First-principles data

[rev-vdW-DF2] SiCl2 adsorbed on Si-terminated tetragonal WSi2(112) precovered with 4.8 N per nm², 1.24 nm² cell (remark: the surface itself rearranges; the layer has a lower arrangement that the search missed): shortest bond from adsorbate Si to surface Si = 2.37 Å, shortest bond from adsorbate Si to surface W = 2.54 Å, longest Cl-Si bond length within the adsorbate = 2.13 Å
[HSE06 on r2SCAN geometries] amorphous In-Zn oxide (In:Zn = 1:2), H atom (of a hydroxyl; nearest O at 0.989 and 1.89 Å; its O has Zn at 2.11 Å (which has 5 O), Zn at 2.13 Å (4 O), In at 2.32 Å (5 O)) at interstitial H (charge +1; as a hydroxyl; nearest metals Zn at 2.4 Å, Zn at 2.5 Å, Zn at 2.6 Å, In at 2.7 Å and Zn at 3.0 Å) (remark: such values missed their lab check, which had only other elements; a learned potential made the glass): quadrupole coupling C_Q of ²H = 0.228 MHz, field-gradient asymmetry η = 0.07